SevenNet-l3i5 (machine-learned potential) predicts that Ti3Ni4Ge2SnSi (Imm2) (remark: doubtful: the cell and its end members may not have kept one structure) has an enthalpy of mixing ΔH_mix from the Immm end members Ti3Ni4Ge2Si2 and Ti3Ni4Ge2Sn2 of -5.412 meV atom⁻¹.